* monoclinic NaInW2O8 [P2, No. 3]: DFT-PBEsol ΔE relative to the P2/c ordered structure (0% unlike pairs) 7.369 meV atom⁻¹